DFT results

* CH₃CCH/C49-TiSi₂(021) (Si-terminated, a < c < b): rev-vdW-DF2 (remark: this method missed its lab check) adsorption energy (negative if bound) -2.24 eV, formation energy (against CH4(g) and H2(g)) 2.60 eV
* ZrAl₃ (I4/mmm), Al self-interstitial, tetragonal D0₂₃ phase, Pearson symbol tI16: RPBE + transition-state theory with r2SCAN vibrations (remark: the same calculation in r2SCAN missed its lab check on diffusion in compounds; a lower path may exist) log10 of the defect's own diffusion coefficient in cm²/s at 300 °C (along c) -11.7
* O vacancy close to the Ge(001)/GeO₂ interface, 0.6 Å into the amorphous GeO2 from interface 1, total charge 0, reaction: Ge-Ge + HF → Ge-F + H-Ge: RPBE + transition-state theory with a kT/h prefactor (remark: one path at one site in one model; the bonds that change differ from those named; may include a change elsewhere in the stack; the products have a lower arrangement; not checked against measurements) log10 of the zero-point-corrected reverse rate per second (at 125 °C) -2.1, log10 of the zero-point-corrected reverse rate per second (at 400 °C) 4.3
* adsorbed Co(CO)₃(NO) on Co(0001): r2SCAN+rVV10//rev-vdW-DF2 (remark: the same calculation in rev-vdW-DF2 missed its lab check on binding energies; a ligand is bound by another atom than usual; some starts fell apart, so it may be short-lived) harmonic free energy of adsorption at 10 Pa (200 °C) -1.37 eV, harmonic free energy of adsorption at 10 Pa (300 °C) -1.05 eV, harmonic free energy of adsorption at 10 Pa (400 °C) -0.74 eV
* the reaction NH2NH* → NHNH* + H* on Mo/N-terminated β-Mo2N(001): harmonic transition-state theory on optB88-vdW//rev-vdW-DF2 (remark: the same calculation in rev-vdW-DF2 missed its lab check on barriers) log10 of the forward rate constant in s⁻¹ (200 °C) 6.2, log10 of the forward rate constant in s⁻¹ (300 °C) 7.4, log10 of the forward rate constant in s⁻¹ (400 °C) 8.2, log10 of the backward rate constant in s⁻¹ (300 °C, per site at unit coverages) -0.3
* (33-61)[1-100] STGB in hcp Ru: r²SCAN (remark: this method missed its lab check) grain boundary energy 1.679 J/m², excess volume per area 0.22 Å
* initially bare TiN(100), then modified (N replaced by 3 Cl: 2.8 per nm²), recoil ejection of Cl from the surface, outermost Cl atom with 2 Cl-Ti bonds to the surface, recoil along the outward surface normal, 0.71 nm² cell, 0 K: r2SCAN molecular dynamics (remark: not checked against measurements; the fragment may still share charge with the slab where its flight was stopped) outward kinetic energy left to the Cl once it has escaped (estimated after a recoil of 6.832 eV) 0.03 eV
* rutile SnO₂, C incorporated on the O sublattice, charge +2, C1 symmetry, local vibrational mode: the 3rd highest of 3, mainly a stretch of Sn-C: PBEsol at r2SCAN's lattice (remark: its lab check passed, but had no case like this; may lie within the host's longitudinal optical band) harmonic wavenumber 764 cm-1
* vacant O site in low-density amorphous InGaZnO₄ (mass density 5.53 g/cm³), sample #4, 168 atoms: DD-PBE0 + transition-state theory with r2SCAN prefactors (remark: a learned potential made the glass; not checked against measurements; the highest saddle's energy is only estimated; corrected for the glass's own relaxation) activation energy of the defect's diffusivity (charge +2, 100 to 400 °C) 1.23 eV, log10 of the diffusivity's Arrhenius prefactor in cm²/s (charge +2, 100 to 400 °C) -1.3
* bare Pt(111), reaction Hf(NMe2)4 → C8H23HfN4* + H* (by C-H scission; Hf(NMe2)4 = tetrakis(dimethylamido)hafnium), 1.07 nm² cell, gas at 10 Pa: transition-state theory on optB88-vdW//r2SCAN+rVV10 (remark: r2SCAN+rVV10 missed its lab check on sticking probabilities; assumes that the H is carried off; its electronic state is in doubt) log10 of the net rate per site in s⁻¹, ignoring competing reactions (150 °C) 4.1, log10 of the net rate per site in s⁻¹, ignoring competing reactions (250 °C) 4.1, log10 of the net rate per site in s⁻¹, ignoring competing reactions (350 °C) 4.0, log10 of the net rate per site in s⁻¹, ignoring competing reactions (450 °C) 4.0
* free-standing (100) slab of monoclinic (P21/c) ZrO₂ with 6 cation layers, 1 O removed per 28 Å² of each surface, with 2 Cl added in place of each: r2SCAN+rVV10 (remark: not checked against measurements) mean cation Bader charge in cation layer 1 (counted from the surface, mean of both faces) 2.58 e, mean cation Bader charge in cation layer 2 (counted from the surface, mean of both faces) 2.67 e, mean cation Bader charge in cation layer 3 (counted from the surface, mean of both faces) 2.67 e
* one Zn atom on free-standing monolayer 1T-ZrS2 with two S vacancies, one in each face and as close as they can be, where it lands, in a periodic sheet of 46 atoms: r2SCAN+rVV10 highest filled level relative to the vacuum (on the atom's side) -5.12 eV, lowest empty level relative to the vacuum (on the atom's side) -4.96 eV